Simulation summary

Crystal & Space group & System & Method & Density of states within about 0.4 eV of the Fermi level [states/eV per atom] \\
\hline
MgAu$_2$Sn & P4/mmm & neutral boron interstitial (B$_{i}$), 32 atoms/cell & GGA-PBEsol & 0.325 \\
LaGa & C2/c & - & GGA-PBEsol & 1.071 \\
CaIr$_2$Al$_9$ & P6/mmm & - & HSE & 0.143 \\
CaYPt$_2$ & P4/mmm & - & BEEF-vdW & 0.431 \\